Simulation summary

Task: estimate the r²SCAN+rVV10 result for the reaction O-H* + O-InCl2* → (O)2InCl* + HCl (later ligand exchange; following O-H* + InCl3 → O-InCl2* + HCl; the grafted In is bonded to one O and one OH of the surface) on SiO<sub>2</sub> (amorphous, OH coverage 4.1 nm⁻²) (1.45 nm² cell) (remark: this method missed its lab check on barriers; may be largely strain; one patch of a glass that a learned potential made; the saddle may be that of another motion).
Answer: activation barrier 1.43 eV, reverse barrier (from the adsorbed products) 0.09 eV and overall barrier (largest rise from any state to a later one, desorption included) 1.61 eV

Q: What does r²SCAN+rVV10 give for the reaction Ge2H6(g) → GeH3* + GeH3* (dissociative adsorption; GeH3 goes to the Ge atom and GeH3 to the P atom) at the two atoms of one dimer (bare Ge and bare P) on 2×1-reconstructed Ge(001), otherwise H-terminated (2.56 nm² cell) (remark: this method missed its lab check on barriers)?
A: The activation barrier (from the adsorbed state) is 0.67 eV, the transition-state energy (relative to the separated reactants) is 0.33 eV, the reverse barrier is 0.97 eV and the overall barrier (largest rise from any state to a later one) is 0.67 eV.

Task: estimate the rev-vdW-DF2//r²SCAN+rVV10 result for the reaction SiHCl* → SiCl* + H* (decomposition of an adsorbed fragment; the group's H moves to a surface Ge atom that is two bonds from its site) bridging the two atoms of one dimer (Ge and Ge) on otherwise clean Si(001)-(2×1) surface whose top layer is Ge (2.36 nm² cell) (remark: r2SCAN+rVV10 missed its lab check on barriers).
Answer: activation barrier 0.97 eV and reverse barrier 0.77 eV

Task: estimate the HSE06-D3(BJ)//r²SCAN+rVV10 result for the reaction O-Hf(OtBu)3* + H2O → O-Hf(OH)(OtBu)2* + tBuOH (co-reactant's ligand exchange; following O-H* + Hf(OtBu)4 → O-Hf(OtBu)3* + tBuOH; the grafted Hf is bonded to two O of the surface) on hydroxylated monoclinic HfO<sub>2</sub>(-111) with 2.3 terminal and 2.3 bridging OH/nm² (1.31 nm² cell) (remark: r2SCAN+rVV10 missed its lab check on barriers; a higher saddle may lie on the way; the barrier may be largely the molecule's release from another site; the saddle may be that of another motion).
Answer: activation barrier (from the adsorbed state) 1.45 eV, transition-state energy (relative to the separated reactants) 0.19 eV and reverse barrier (from the adsorbed products) 1.62 eV

Q: What does r²SCAN+rVV10 give for the reaction GeH3SiH3(g) + H* → SiH3* + GeH4(g) (exchange with a surface group; the molecule's Si atom gives one of its own H atoms to the leaving group, and takes the surface's) at a surface Si atom on H-terminated Si(001)-(2×1) (2.36 nm² cell) (remark: not checked against measurements; a lower path may exist)?
A: The activation barrier (from the adsorbed state) is 2.05 eV, the transition-state energy (relative to the separated reactants) is 1.69 eV, the reverse barrier (from the adsorbed products) is 1.99 eV and the overall barrier (largest rise from any state to a later one, desorption included) is 2.05 eV.

Task: estimate the r²SCAN+rVV10 result for the reaction H2(g) + CH3* → H* + CH4(g) (exchange with a surface group; the molecule's H atom bonds to the surface group's C atom, and the rest of the molecule stays on the surface) at a surface In atom on otherwise clean InAs(110) surface (a neighbouring As bears H, 1.57 nm² cell) (remark: not checked against measurements).
Answer: activation barrier (from the adsorbed state) 1.26 eV, transition-state energy (relative to the separated reactants) 1.17 eV, reverse barrier (from the adsorbed products) 1.51 eV and overall barrier (largest rise from any state to a later one, desorption included) 1.26 eV

Q: What does RPBE//r²SCAN+rVV10 give for the etch step *NH2 + *NH → *N + NH3(g) (NH3 forming from NH2 and a neighbouring NH; once the site has reacted with 3 HCl) on pristine β-Mo<sub>2</sub>N(001) (1.44 nm² cell) (remark: not checked against measurements; its electronic state is in doubt; r2SCAN+rVV10's magnetism here may be an artefact; the initial surface may have a lower form; the surface is metastable, as it has a lower form)?
A: The activation barrier is 1.62 eV and the reverse barrier (from the adsorbed products) is 1.56 eV.

Task: estimate the ωB97M-V//r²SCAN+rVV10 result for the reaction GeH3SiH3(g) + H* → SiH3* + GeH4(g) (exchange with a surface group; the two bonds swap partners) at a surface Ge atom on H-covered Ge(111) (1.25 nm² cell) (remark: not checked against measurements).
Answer: activation barrier (from the adsorbed state) 2.55 eV, transition-state energy (relative to the separated reactants) 2.27 eV, reverse barrier (from the adsorbed products) 2.76 eV and overall barrier (largest rise from any state to a later one, desorption included) 2.55 eV

Q: What does PBE0-D3(BJ) on r²SCAN+rVV10 geometries give for the reaction Si-O + HCl → Si-Cl + H-O of one molecule with one Si-O bond in amorphous Al<sub>2</sub>SiO<sub>5</sub> network (mean over 2 typical bonds) (remark: barely checked against measurements; a learned potential made the glass; probably about 0.2 eV too low, to judge by coupled cluster on molecules; the search is unsure in glasses with a metal; many such bonds gave no path; the molecule may have easier ways to react; at some sites it includes the molecule's move from another atom, where it may react more easily)?
A: The activation barrier (from the molecule's lowest state beside the bond) is 2.12 eV.

Q: What does rev-vdW-DF2//r²SCAN+rVV10 give for the reaction Cl* + H* → HCl(g) (recombinative desorption) at neighbouring atoms of two dimers in one row (Ge-Cl and Ge-H) on otherwise clean Ge(001)-2x1, the first atom's dimer partner being one Ga atom (2.56 nm² cell) (remark: r2SCAN+rVV10 missed its lab check on barriers; the saddle may be that of another motion)?
A: The activation barrier is 1.55 eV and the reverse barrier (from the adsorbed products) is 0.08 eV.

Q: What does ωB97M-V//r²SCAN+rVV10 give for the reaction O-H* + (O)2Ti(OiPr)2* → (O)3Ti(OiPr)* + iPrOH (later ligand exchange; following O-H* + Ti(OiPr)4 → O-Ti(OiPr)3* + iPrOH and then O-H* + O-Ti(OiPr)3* → (O)2Ti(OiPr)2* + iPrOH; the grafted Ti is bonded to two O of the surface) on hydroxylated anatase TiO2(001), with 4.7 terminal OH per nm² (1.28 nm² cell) (remark: r2SCAN+rVV10 missed its lab check on barriers; may be largely strain)?
A: The activation barrier (largest rise from a minimum to a saddle) is 0.52 eV and the reverse barrier (largest rise from a minimum to a saddle) is 0.15 eV.

Q: What does r²SCAN+rVV10 give for the reaction O-H* + WF6 → O-WF5* + HF (first ligand exchange) on hydroxylated rutile SnO<sub>2</sub> (110) surface with terminal and bridging OH densities of 4.7 and 4.7 nm⁻² respectively (1.29 nm² cell) (remark: this method missed its lab check on barriers; sensitive to the slab's thickness)?
A: The activation barrier (from an intermediate) is 0.82 eV, the transition-state energy (relative to the separated reactants) is -0.44 eV, the reverse barrier (from an intermediate) is 0.72 eV and the overall barrier (largest rise from any state to a later one, desorption included) is 1.19 eV.

Task: estimate the RPBE//r²SCAN+rVV10 result for the ligand transfer F* + PCl3 → Cl* + PFCl2, which hands Cl to a top Ga atom (originally bonded to 3 F and 2 O) on fluorinated β-Ga<sub>2</sub>O<sub>3</sub>(010) with 11.6 F/nm² (1.37 nm² cell) (remark: r2SCAN+rVV10 missed its lab check on barriers; the surface is metastable, as it has a lower form).
Answer: activation barrier (from the adsorbed state) 0.79 eV, transition-state energy (relative to the separated reactants) 1.06 eV and reverse barrier (from the adsorbed products) 0.97 eV

Q: What does r²SCAN+rVV10 give for the etch step *In + *OH + HF(g) + HF(g) → *In-F + HF(g) + H2O(g) (HF turning OH into H2O, with a second HF as the proton's relay) on hydroxylated bixbyite In<sub>2</sub>O<sub>3</sub> (111) surface at a bridging-OH density of 3.4 nm⁻² (1.78 nm² cell) (remark: not checked against measurements; a barrierless path may exist; a higher saddle may lie on the way; the saddle covers only a later part of the step; the saddle may be that of another motion)?
A: The activation barrier (from the start of the path) is 0.09 eV and the transition-state energy (relative to the separated reactants) is -2.37 eV.

Task: estimate the HSE06-D3(BJ)//r²SCAN+rVV10 result for the reaction N-AlEt2* + NH2 → N-AlEt(CH2CH2)* + NH3 (hydrogen abstraction by a radical; following N-H* + AlEt3 → N-AlEt2* + C2H6; the grafted Al is bonded to one N and one NH2 of the surface) on AlN(10-10) surface with one NH<sub>2</sub> bonded to each topmost Al atom and one H to each topmost N atom (0.93 nm² cell) (remark: not checked against measurements).
Answer: activation barrier (from the adsorbed state) 0.35 eV, transition-state energy (relative to the separated reactants) -0.02 eV, reverse barrier (from the adsorbed products) 1.07 eV and overall barrier (largest rise from any state to a later one, desorption included) 0.44 eV

Task: estimate the HSE06-D3(BJ)//r²SCAN+rVV10 result for the etch step (*N)2(*NH)Si(OH) + H2O(g) + H2O(g) → (*N)(*NH)Si(OH)2 + *NH + H2O(g) (H2O breaking the Si-N back bond (to *N), with a second H2O as the proton's relay) on β-Si<sub>3</sub>N<sub>4</sub>(0001) slab capped with 6.0 OH/nm² and 6.0 NH/nm² (1.50 nm² cell) (remark: r2SCAN+rVV10 missed its lab check on barriers; the surface is metastable, as it has a lower form).
Answer: activation barrier (from the adsorbed state) 2.23 eV, transition-state energy (relative to the separated reactants) 1.09 eV and reverse barrier (from an intermediate) 1.05 eV

Q: What does ωB97M-V//r²SCAN+rVV10 with a CCSD(T) cluster correction give for the reaction AlCH3(g) + H* → AlH(CH3)* (insertion in a surface bond) at a surface C atom at a step's edge on H-covered 4H-SiC(0001) with bilayer steps (2.62 nm² cell) (remark: not checked against measurements; a barrierless path may exist)?
A: The activation barrier (from the adsorbed state) is 1.59 eV, the transition-state energy (relative to the separated reactants) is 1.36 eV, the reverse barrier is 2.63 eV and the overall barrier (largest rise from any state to a later one) is 1.59 eV.

Task: estimate the rev-vdW-DF2//r²SCAN+rVV10 result for the ligand transfer O* + COF2 → O-COF* + F*, which hands F to a top Zr atom (originally bonded to 6 O) on pristine monoclinic ZrO<sub>2</sub>(-111) (1.33 nm² cell) (remark: not checked against measurements; a higher saddle may lie on the way; a lower path may exist; the ligand ends on another atom; the saddle covers only a later part of the step).
Answer: activation barrier (from the adsorbed state) 0.14 eV and transition-state energy (relative to the separated reactants) -1.36 eV

Q: What does rev-vdW-DF2//r²SCAN+rVV10 give for the ligand transfer F* + AlCl3 → Cl* + AlFCl2, which hands Cl to a top Mg atom (originally bonded to 5 F) on (110) facet of MgF<sub>2</sub> (1.58 nm² cell) (remark: r2SCAN+rVV10 missed its lab check on barriers; no saddle was found; the ligand ends on another atom)?
A: The activation barrier (from the adsorbed state) is 2.20 eV.

Task: estimate the PBE0-D3(BJ) on r²SCAN+rVV10 geometries result for the reaction Si-Si + CH3OH → Si-OCH3 + H-Si of one molecule with one Si-Si bond in hydrogenated amorphous silicon (a-Si:H) containing 10% hydrogen (H<sub>12</sub>Si<sub>108</sub> supercell) (at one 2.29 Å bond picked as typical, with the attacked Si bonded to 2 H and 2 Si, and the leaving Si to 4 Si at angles of 101°, 103° and 132° to the bond) (remark: barely checked against measurements; a learned potential made the glass; other bonds change too; probably about 0.2 eV too low, to judge by coupled cluster on molecules; the highest of 2 saddles; the attacked bond doesn't fully break; a higher saddle may lie on the way).
Answer: activation barrier (from the molecule's lowest state beside the bond) 1.86 eV

Q: What does rev-vdW-DF2//r²SCAN+rVV10 give for the etch step (*C)3CH + HF(g) → (*C)3CF + H2(g) (HF replacing H) on diamond(111), with one H on each top C atom (0.88 nm² cell) (remark: r2SCAN+rVV10 missed its lab check on barriers)?
A: The activation barrier (from the adsorbed state) is 3.25 eV, the transition-state energy (relative to the separated reactants) is 3.15 eV, the reverse barrier (from the adsorbed products) is 2.59 eV and the overall barrier (largest rise from any state to a later one, desorption included) is 3.25 eV.

Q: What does r²SCAN+rVV10 give for the reaction Cl* + H* → HCl(g) (recombinative desorption) at facing atoms of two dimer rows (Ge-Cl and Sn-H) on otherwise clean Ge(001)-2×1 (2.56 nm² cell) (remark: this method missed its lab check on barriers)?
A: The activation barrier is 1.08 eV, the reverse barrier (from the adsorbed products) is 0.17 eV and the overall barrier (largest rise from any state to a later one, desorption included) is 1.25 eV.

Task: estimate the RPBE//r²SCAN+rVV10 result for the reaction O-H* + SiMe4 → O-SiMe3* + CH4 (first ligand exchange) on hydroxylated α-Al<sub>2</sub>O<sub>3</sub> (0001) with a bridging OH density of 15.3 nm⁻² (1.37 nm² cell) (remark: r2SCAN+rVV10 missed its lab check on barriers).
Answer: activation barrier (largest rise from a minimum to a saddle) 3.14 eV, transition-state energy (relative to the separated reactants) 3.36 eV, reverse barrier (largest rise from a minimum to a saddle) 2.00 eV and overall barrier (largest rise from any state to a later one, desorption included) 3.36 eV

Task: estimate the r²SCAN+rVV10 result for the reaction InMe3 → InMe2* + Me* (dissociative adsorption) on Ru(0001) with an ordered (2×2) adlayer of hcp-site O at θ = 1/4 (1.01 nm² cell) (remark: this method missed its lab check on barriers; a barrierless path may exist; a higher saddle may lie on the way; the saddle covers only a later part of the step; the saddle may be that of another motion).
Answer: activation barrier (from the start of the path) 0.08 eV, transition-state energy (relative to the separated reactants) -1.64 eV and overall barrier (largest rise from any state to a later one) 0.08 eV

Q: What does rev-vdW-DF2 on r²SCAN+rVV10 geometries give for the reaction Si-OH + HBr → Si-Br + H2O of one molecule with one Si-OH bond in amorphous SiO2 with one OH group to six Si (modelled as Si36O75H6) (at the bond with the lowest transition state found) (remark: barely checked against measurements; the glass is a bond-switching model; probably about 0.2 eV too low, to judge by coupled cluster on molecules)?
A: The activation barrier (from the molecule's lowest state beside the bond) is 0.71 eV.

Task: estimate the RPBE//r²SCAN+rVV10 result for the ligand transfer F* + In(CH3)3 → CH3* + InF(CH3)2, which hands CH3 to a top Hf atom (originally bonded to 6 F) on (100) facet of HfF<sub>4</sub> (1.52 nm² cell) (remark: r2SCAN+rVV10 missed its lab check on barriers).
Answer: activation barrier (from the adsorbed state) 0.10 eV, transition-state energy (relative to the separated reactants) 0.57 eV and reverse barrier (from the adsorbed products) 0.10 eV

Q: What does ωB97M-V//r²SCAN+rVV10 give for the reaction PH2C(CH3)3(g) → PHC(CH3)3* + H* (dissociative adsorption) at two atoms of one trimer (bare As and bare As) on clean (111)B surface of GaAs with 2×2 reconstruction (1.66 nm² cell) (remark: r2SCAN+rVV10 missed its lab check on barriers)?
A: The activation barrier (from the adsorbed state) is 2.88 eV, the transition-state energy (relative to the separated reactants) is 2.36 eV, the reverse barrier is 2.43 eV and the overall barrier (largest rise from any state to a later one) is 2.88 eV.

Task: estimate the HSE06-D3(BJ)//r²SCAN+rVV10 result for the ligand transfer F* + AlCl(CH3)2 → CH3* + AlFCl(CH3), which hands CH3 to a top Sr atom (originally bonded to 7 F) on (111) facet of SrF<sub>2</sub> (1.29 nm² cell) (remark: r2SCAN+rVV10 missed its lab check on barriers; a higher saddle may lie on the way).
Answer: activation barrier (from the adsorbed state) 2.53 eV, transition-state energy (relative to the separated reactants) 0.42 eV, reverse barrier (from the adsorbed products) 1.48 eV and overall barrier (largest rise from any state to a later one, desorption included) 3.29 eV

Q: What does rev-vdW-DF2//r²SCAN+rVV10 give for the ligand transfer F* + TiCl4 → Cl* + TiFCl3, which hands Cl to a top Zr atom (originally bonded to 6 F; already with 1 Cl in place of as many F) on β-ZrF<sub>4</sub>(100) surface (1.54 nm² cell) (remark: r2SCAN+rVV10 missed its lab check on barriers; a higher saddle may lie on the way; a lower path may exist)?
A: The activation barrier (from the adsorbed state) is 0.93 eV, the transition-state energy (relative to the separated reactants) is 0.46 eV, the reverse barrier (from the adsorbed products) is 0.56 eV and the overall barrier (largest rise from any state to a later one, desorption included) is 0.93 eV.

Task: estimate the r²SCAN+rVV10 result for the reaction Ta-N + NH3 → Ta-NH2 + H-N of one molecule with one Ta-N bond in amorphous Ta3N5 (at one 2.06 Å bond picked as typical, with the attacked Ta bonded to 5 N, and the leaving N to 4 Ta at angles of 100°, 112° and 134° to the bond) (remark: barely checked against measurements; a learned potential made the glass; other bonds change too; probably about 0.2 eV too low, to judge by coupled cluster on molecules; the search is unsure in glasses with a metal; includes the molecule's move from another atom, where it may react more easily; the attacked bond doesn't fully break).
Answer: activation barrier (from the molecule's lowest state beside the bond) 1.58 eV

Q: What does RPBE//r²SCAN+rVV10 give for the reaction Sb(CH3)3(g) → Sb(CH3)2* + CH3* (dissociative adsorption; Sb(CH3)2 goes to the P atom and CH3 to the Ga atom) at two bonded surface atoms (bare Ga and bare P) on clean (110) surface of GaP (1.25 nm² cell) (remark: r2SCAN+rVV10 missed its lab check on barriers; a higher saddle may lie on the way)?
A: The activation barrier (from the adsorbed state) is 1.68 eV, the transition-state energy (relative to the separated reactants) is 1.46 eV and the reverse barrier is 1.68 eV.

Task: estimate the r²SCAN+rVV10 result for the reaction SiH3(NiPr2) → SiH3* + NiPr2* (dissociative adsorption) on (110) face of tungsten with 0.5 monolayer of atomic oxygen in a (2×1) superstructure on threefold-coordinated hollow sites (1.13 nm² cell) (remark: this method missed its lab check on barriers; a barrierless path may exist).
Answer: activation barrier (from the adsorbed state) 1.57 eV, transition-state energy (relative to the separated reactants) 0.42 eV, reverse barrier 0.77 eV and overall barrier (largest rise from any state to a later one) 1.57 eV